{"formula": "InAlN2", "sg": "P-4m2", "case": "on the lattice of GaAlN2", "xc": "revTPSS", "hole conductivity effective mass (directional harmonic mean) [m₀]": 0.440}
{"formula": "Be3ZnSSe3", "sg": "R3m", "xc": "DFT-PBE", "hole conductivity effective mass (directional harmonic mean) [m₀]": 0.402, "Hill shear modulus [GPa]": 46.16, "Young's modulus (Voigt–Reuss–Hill average) [GPa]": 114.6, "single-crystal elastic constant C11 [GPa]": 141.9, "single-crystal elastic constant C12 [GPa]": 42.56}
{"formula": "Ag2SnCSiO7", "sg": "P2_1/m", "xc": "DFT (r2SCAN)", "remark": "doubtful", "hole conductivity effective mass (directional harmonic mean) [m₀]": 5.531}
{"formula": "Sc2Se3", "sg": "R-3m", "xc": "DFT-PBEsol", "hole conductivity effective mass (directional harmonic mean) [m₀]": 0.666}
{"formula": "sulvanite-type Cu3TaSe4", "case": "under uniaxial strain of +1.6% in the [111] direction", "xc": "LDA+U", "hole conductivity effective mass (directional harmonic mean) [m₀]": 0.569, "strain energy Es [meV/atom]": 0.829, "σ_uniaxial (tensile > 0) [GPa]": 0.794}
{"formula": "InAlO3", "sg": "P6_3/mmc", "xc": "DFT-PBEsol", "hole conductivity effective mass (directional harmonic mean) [m₀]": 1.447}
{"formula": "SnSi6Ge7", "sg": "R3", "case": "biaxially strained by +1.6% in the (0001) plane, cell otherwise fixed", "xc": "SCAN", "hole conductivity effective mass (directional harmonic mean) [m₀]": 0.133}
{"formula": "ordered Si0.25Ge0.75O2", "sg": "C2", "case": "under uniaxial strain of -2% in the [010] direction", "xc": "DFT-PBEsol", "hole conductivity effective mass (directional harmonic mean) [m₀]": 2.687, "strain energy Es [meV/atom]": 0.899, "σ_uniaxial (tensile > 0) [GPa]": -0.701}